DFT-r2SCAN predicts that an interstitially incorporated N2 molecule in underdense amorphous InGaZnO4 (density 5.24 g cm⁻³) (remark: a learned potential made the glass; not checked against measurements; a lower hop is often missed; one hop doesn't show how mobile it is; the sites that gave a value needn't be typical) has a standard deviation of the lowest single-hop N2 migration barrier over void-adjacent sites in charge state 0 of 1.31 eV. DFT-r2SCAN gives an intact H2 molecule in the interstitial space of amorphous In–Ga–Zn oxide (In/Ga/Zn = 4/1/1) (remark: a learned potential made the glass; not checked against measurements) a standard deviation of the lowest single-hop H2 migration barrier over void-adjacent sites in charge state 0 of 0.71 eV.